First-principles data

| Crystal | Symmetry | Case | Method | Electron affinity [eV] |
|---|---|---|---|---|
| (001)-oriented MoK2O3S surface | C2/m, no. 12 | terminated by S over O, from the bulk band edges | r²SCAN | 3.27 |